Calculated properties

* LaNiSi2 (Cmcm): r2SCAN dω_max/dP 6.3 cm-1/GPa, Grueneisen coefficient of the highest-lying vibrational mode 1.99, minimum mode Grüneisen parameter for frequencies at or above 50 cm-1 1.1, bulk modulus 114 GPa
* Ca3TeSe2 (P-3m1): r2SCAN with spin–orbit coupling σa/τ (undoped, 900 K) 0.00029 ×10¹⁸ per Ω m s, ratio of c-axis electrical conductivity to relaxation time at 900 K without doping 0.00018 ×10¹⁸ per Ω m s
* VCoGe (F-43m), at 300 K: r2SCAN 50% thermal conductivity accumulation frequency 110 cm⁻¹, 90% thermal conductivity accumulation frequency 243 cm⁻¹
* BiGaCrO6 (P42nm, no. 102): r2SCAN average second-order on-site IFC of Bi atoms 416 N/m, average second-order on-site IFC of Ga atoms 227 N/m, average second-order on-site IFC of Cr atoms 359 N/m, average second-order on-site IFC of O atoms 206 N/m
* KLuS2 (R-3m), holes: r2SCAN with spin–orbit coupling S (600 K, doping 1e+18 cm⁻³) 631 μV K⁻¹, S (600 K, doping 1e+19 cm⁻³) 434 μV K⁻¹, S (600 K, doping 1e+20 cm⁻³) 247 μV K⁻¹, S (600 K, doping 1e+21 cm⁻³) 92 μV K⁻¹
* wurtzite-derived manganese germanium nitride, temperature: 600 K: r2SCAN intragrain lattice thermal conductivity along a for a grain size of 100 nm 9.2 W/(m K), κL ∥ b (within one 100 nm grain) 8.2 W/(m K), κL along c in a single 100 nm grain 9.9 W/(m K)
* RbCr3S5 (C2/m, no. 12): r2SCAN total magnetic moment per atom 0.00 μB/atom
* RbLi6(BO3)2F (Pnma), at 300 K: r2SCAN Λ_median of heat-carrying phonons 4.5 nm, median vg of heat-carrying phonons 2.2 km/s, median relaxation time of heat-carrying phonons 1.9 ps